At the DD-r2SCAN level, carbon at an interstitial site in diamond cubic Si (Fd-3m, #227) (overall spin moment 1 μB when the defect charge is +1, 0 μB when it is 0) (remark: such values missed their lab check) shows an emission FWHM at 0 K for electron capture in charge state +1 of 0.14 eV and a PL FWHM (0 K, hole capture, initial charge 0) of 0.14 eV.

At the HSE06 on r2SCAN geometries level, an O atom (bonded to 1 In, 1 Ga and 2 Zn; 2.47 Å from the defect) at an O vacancy with one H 2.2 Å away (charge -1; as H on metal; the missing O was bonded to 2 In and 1 Ga; the metals nearest to the vacant site are In at 1.4 Å, In at 1.9 Å, Ga at 2.9 Å, Zn at 3.0 Å and Ga at 3.1 Å) in amorphous InGaZnO4 of low density (5.53 g/cm³) (remark: such values missed their lab check; a learned potential made the glass; it may ionize in a larger cell; metals trap two of the electrons, and in HSE06 such forms are almost never as stable as charge +1; the sign means little, as η is near 1) shows an oxygen-17 quadrupolar coupling C_Q of -4.57 MHz.

At the r2SCAN+rVV10 level, a single Mo atom adsorbed on a pseudomorphic Ag bilayer on Pt(111) (remark: this method missed its lab check on metal adatoms; the slab's magnetism may be an artefact; the added element's arrangement is assumed) shows an adatom adsorption energy, E_ads = E(slab+atom) − E(slab) − E(atom) of -2.043 eV.

At the r2SCAN + Kubo-Greenwood on PBEsol geometries level, site-exchange disorder in CoSi2 (Fm-3m, #225) (LRO parameter S = 0.74 (S = 1 ordered, S = 0 random), ferromagnetic starting moments, static lattice, direction-averaged, two-current model with spin channels in parallel) (remark: not checked against measurements; spin mixing could raise it; not fully relaxed; this functional tends to overestimate metals' moments) shows a residual resistivity ρ_0 of 146 μΩ cm.

At the TASK level, a regular Si-Si bond with added 2 H near the interface of SiO2 on relaxed Si0.25Ge0.75(001) (Si0.25Ge0.75 side of interface 2, d = 0.7 Å) (remark: one site in one model; shallow levels aren't counted) shows a lowest-energy charge state over the entire Si0.25Ge0.75 bandgap of 0.00 e.

According to r2SCAN, Mg on Si's site next to interstitial C in 4H-SiC (P63mc) (on the quasi-cubic site of Si, net spin 0 μB at charge 0 and 1 μB at charge -1) (remark: other motions may carry the capture; such barriers missed their lab check, and real ones can be far lower) has a Marcus electron-capture barrier, q = 0 of 0.07 eV.

At the ωB97M-V//ωB97X-D3(BJ) level, the gas-phase dissociation AsMe2(tBu)⁺ → AsMe(tBu) + CH3⁺ (remark: not checked against measurements) shows a dissociation energy (T = 0 K) of 4.84 eV.

At the PBEsol ΔSCF on HSE06 geometries level, an Al atom (bonded to 1 F at 1.74 Å, 4 O at 1.91 to 2.19 Å and 1 As at 2.66 Å; bonded to the added F; 1.2 Å into the amorphous Al2O3 from the interface) at an As dangling bond (backed by one Al, one Ga and one In) with added F (charge -1; spin moment 1 μB; 0.3 Å into the In0.5Ga0.5As from the interface) in a stack of Al2O3/In0.5Ga0.5As(001) stack (As-terminated substrate) (remark: atoms' shifts narrowly missed their lab check; one small model of the interface; the alloy is an ordered stand-in; the mean of any spin-split line; the passivant doesn't stay bonded at the defect; the defect has rebonded away from its first site; the frozen core made Al's shifts 12% off in test molecules) shows an Al 2p core-level shift (CLS) referenced to the same atom in the defect-free cell of -0.65 eV.

According to r2SCAN ΔSCF on r2SCAN+rVV10 geometries, a surface Hf atom (bonded to 6 O, and to Cl of the adsorbate; 1.2 Å below the adsorbate-free surface's top heavy atom) beside the adsorbed product of the step O-H* + Si2Cl6 → O-Si(SiCl3)Cl2* + HCl (SiCl3 = trichlorosilyl) on OH-terminated m-HfO2(001) (7.6 bridging OH nm⁻²) (areal coverage of 0.95 per square nanometer) (remark: its lab check passed, but had no case like this; the product may have lower forms; less sure for a transition metal in a compound) has a hafnium 4f7/2 core-electron binding energy shift (ΔCEBE) from the same level in the substrate of 0.39 eV, an initial-state contribution to the Hf 4f7/2 core-level shift relative to the substrate peak of 0.31 eV and a final-state contribution to the Hf 4f7/2 core-level shift relative to the substrate peak of 0.08 eV.

At the rev-vdW-DF2 level, an ordered monolayer of the carboxylic acid C5H10O2 (R-COOH → RCOO* + ½ H2, R = butyl) on clean (110) facet of RuAl (packing density 3.19 molecules/nm², 2 per supercell) (remark: this kind of calculation missed its lab check; r2SCAN+rVV10's magnetism here may be an artefact; such changes were mostly too negative) shows an overlayer-induced change in work function ΔW of -1.15 eV.

According to ωB97X-D3(BJ), the transition structure for formation of Pt(CH3)2(CO)2 and Al(CH3)2Cl via gas-phase ligand exchange of Pt(CH3)Cl(CO)2 with Al(CH3)3 (singlet PES) has an Al-Cl distance (forming bond) of 2.32 angstrom and an Al–Cl Mayer bond order (forming bond) of 0.55.

According to rev-vdW-DF2, interstitial N in the Ru(10-10) subsurface (N adlayer at 4.3 at./nm² (3 at./cell), most weakly held atom buried at its energetically preferred site 2.15–4.3 Å down, rest of the layer still on the surface) has a N local vibrational mode (LVM) frequency, lowest of three, host frozen of 419 cm^-1, a N vibrational frequency (second highest of three modes, frozen lattice) of 533 cm^-1 and a vibrational wavenumber of N in the frozen host (highest of its three modes) of 541 cm^-1.